Q: What does WC give for intermetallic IrPt₃ (P4/mmm)?
A: The average volume per atom is 14.9 Å^3/atom.